Computed values

We ran HSE06 on a C–vacancy defect pair (C_S–V_S) in tungstenite (tungsten(IV) sulfide) in P63/mmc (2H, lattice fixed at experiment, q = -1, Cs (nearly C3v)) and found that its mean distance from C to 3 W neighbours (for the defect's C) is 1.967 Å.